C2H5 on CH2CHCH2-precovered Mo(110) (2.7 CH2CHCH2/nm²), lateral cell area: 1.12 nm² / RPBE//rev-vdW-DF2 (remark: the same calculation in rev-vdW-DF2 missed its lab check on clean surfaces) / formation energy (against CH4(g) and H2(g)) 1.72 eV / change in adsorption energy from the clean surface (positive if weaker) 0.39 eV
AlH(CH3) adsorbed on Al-terminated RuAl(100) precovered with 2.5 (EtCp) per nm², lateral cell area: 1.61 nm² / RPBE//rev-vdW-DF2 (remark: the same calculation in rev-vdW-DF2 missed its lab check on clean surfaces; the layer rearranges into a higher form than its reference, and a lower one may exist; the search may have missed a lower arrangement of the layer) / formation energy (against Al(s) and CH4(g)) 1.27 eV
AlCl3I adsorbed on Al/Cu-terminated θ-CuAl2(101) / optB88-vdW//rev-vdW-DF2 (remark: the same calculation in rev-vdW-DF2 missed its lab check; some starts fell apart, so it may be short-lived) / formation energy (against Al(s), HCl(g), HI(g) and H2(g)) -6.01 eV
S vacancy near the interface of amorphous SiO2 on monolayer MoS2, 1.5 Å into the monolayer MoS2 from interface 1, at a site bonded to 3 Mo, Fermi level at the VBM of monolayer MoS2, against orthorhombic S8 / HISS (remark: one site in one model; a nearby site is lower; a lower state of another sort isn't counted; includes a wider rearrangement of the stack; not converged with the cell's size; not checked against measurements) / formation energy (charge -2) 6.43 eV
SiH3SiH2 adsorbed on Ru/Si-terminated CsCl-type RuSi(110) precovered with 6.2 CO per nm², 0.97 nm² cell / RPBE//rev-vdW-DF2 (remark: the same calculation in rev-vdW-DF2 missed its lab check on clean surfaces) / formation energy (against SiH4(g) and H2(g)) 0.01 eV
Cu(CF3C(O)CC(CF3)O)(vtms) adsorbed on Al/Cu-terminated η2-CuAl(001) (axes b < c < a), vtms: vinyltrimethylsilane, SiC5H12 / r²SCAN+rVV10//rev-vdW-DF2 (remark: the same calculation in rev-vdW-DF2 missed its lab check) / formation energy (against Cu(s), CH4(g), SiH4(g), H2O(g), HF(g) and H2(g)) 11.42 eV
near-interfacial H_i defect in the SiO2-on-4H-SiC(1-100) structure, a-SiO2, 5.6 Å from interface 2, bonding 1 O (charge +1) / 1 O (charge -1), EF = Ev of 4H-SiC, vs. the H2 molecule / HISS (remark: one site in one model; includes a wider rearrangement of the stack; its rebonding leaves an atom further out short of a bond; involves a charge that breaks a bond of the interface's own; the H stays a proton, with its electrons on the stack's own atoms; not converged with the cell's size; its depth differs with its charge; not checked against measurements) / formation energy (charge -1) 2.18 eV
cyclo-CH2CH2CHCHCH2CHCHCH adsorbed on Rh(100) / RPBE//rev-vdW-DF2 (remark: the same calculation in rev-vdW-DF2 missed its lab check; some starts fell apart, so it may be short-lived) / formation energy (against CH4(g) and H2(g)) 8.96 eV
atomic H adsorbed on Si-terminated Mo3Si(110) precovered with 8.9 Si per nm², lateral cell area: 1.35 nm² / r²SCAN+rVV10//rev-vdW-DF2 (remark: the same calculation in rev-vdW-DF2 missed its lab check on clean surfaces) / formation energy (against H2(g)) -0.56 eV / change in adsorption energy from the clean surface (positive if weaker) -0.42 eV
atomic Si adsorbed on Ni/Si-terminated NiSi(111) precovered with 2.6 Si per nm², lateral cell area: 1.16 nm² / r²SCAN+rVV10//rev-vdW-DF2 (remark: the same calculation in rev-vdW-DF2 missed its lab check on clean surfaces) / formation energy (against SiH4(g) and H2(g)) 0.36 eV / change in adsorption energy from the clean surface (positive if weaker) 1.15 eV
CCHCHCHCHC adsorbed on Ir(111) precovered with 3.9 N per nm², 1.03 nm² cell / r²SCAN+rVV10//rev-vdW-DF2 (remark: the same calculation in rev-vdW-DF2 missed its lab check on clean surfaces; the layer rearranges into a higher form than its reference, and a lower one may exist) / formation energy (against CH4(g) and H2(g)) 6.81 eV / change in adsorption energy from the clean surface (positive if weaker) 1.05 eV
Hf on Si's site near the interface of monoclinic HfO2(001) on amorphous SiO2, 2.6 Å into the amorphous SiO2 from interface 2, at a site bonded to 4 O, Fermi level at the VBM of monoclinic HfO2, against hcp Hf and Si / HISS (remark: one site in one model; a hybrid's energy for a metal is a doubtful reference; not checked against measurements) / formation energy (charge 0) -0.64 eV
atomic O adsorbed on Al/Rh-terminated RhAl(110) precovered with 6.9 Al(CH3) per nm², 1.01 nm² cell / RPBE//rev-vdW-DF2 (remark: the same calculation in rev-vdW-DF2 missed its lab check on clean surfaces; an adsorbed state may be short-lived) / formation energy (against H2O(g) and H2(g)) 1.12 eV / change in adsorption energy from the clean surface (positive if weaker) 1.24 eV
O interstitial near the Si(001) interface with HfO2, 0.6 Å into the Si from interface 1, the upper (001) face of Si against HfO2, bonded to 2 Si at charge 0, bonded to 1 Hf + 1 Si at charge -2, Fermi level at the VBM of Si, against O2 molecules / HISS (remark: one site in one model; not converged with the cell's size; not checked against measurements) / formation energy (charge 0) -4.64 eV
atomic O adsorbed on Si-terminated IrSi(011) (axes b < a < c) precovered with 2.5 OH per nm², 1.57 nm² cell / rev-vdW-DF2 (remark: this method missed its lab check on clean surfaces) / formation energy (against H2O(g) and H2(g)) 0.03 eV / change in adsorption energy from the clean surface (positive if weaker) -0.14 eV
an In vacancy near the interface of pseudomorphic In0.5Ga0.5As on InP(001), 3.7 Å into the InP from interface 1, at a site bonded to 4 P, Fermi level at the VBM of In0.5Ga0.5As, against tetragonal In / r2SCAN meta-GGA (remark: one site in one model; the defect moves or rebonds away from this site; not converged with the cell's size; not checked against measurements) / formation energy (charge -1) 4.24 eV
vacant oxygen site near the boundary between the Al2O3 overlayer and arsenic-terminated In0.5Ga0.5As(001), 2.1 Å into the amorphous Al2O3 from interface 2, the lower As-terminated (001) face of In0.5Ga0.5As against Al2O3, at a site bonded to 3 Al, Fermi level at the VBM of In0.5Ga0.5As, against O2 molecules / r2SCAN meta-GGA (remark: one site in one model; not checked against measurements) / formation energy (charge 0) 6.02 eV
Cp adsorbed on Si-terminated MnP-type RhSi(011) (axes b < a < c) precovered with 12.6 Si per nm², 1.58 nm² cell / r²SCAN+rVV10//rev-vdW-DF2 (remark: the same calculation in rev-vdW-DF2 missed its lab check on clean surfaces; the search may have missed a lower arrangement of the layer) / formation energy (against CH4(g) and H2(g)) 5.50 eV / change in adsorption energy from the clean surface (positive if weaker) -0.14 eV
Au [Fm-3m], neutral Au vacancy / PBEsol on r²SCAN geometries (remark: not checked against measurements) / formation energy 0.66 eV
Al on Si's site near the interface of pseudomorphic Si0.75Ge0.25 on Si(001), 2.1 Å into the Si0.75Ge0.25 from interface 1, at a site bonded to 4 Si, Fermi level at the VBM of Si0.75Ge0.25, against fcc Al and Si / r2SCAN meta-GGA (remark: one site in one model; not checked against measurements) / formation energy (charge -1) 0.84 eV
interstitial O near the a-Al2O3/a-In3GaZn2O8 interface, on the a-Al2O3 side, 1.3 Å from interface 1, bonds: 2 O at charge +2, 3 Al at charge -2, Fermi level at the valence band maximum of a-In3GaZn2O8, chemical potential from O2 molecules / r2SCAN meta-GGA (remark: one site in one model; the defect moves or rebonds away from this site; its depth differs with its charge; not checked against measurements) / formation energy (charge -1) 2.30 eV / formation energy (charge -2) 2.88 eV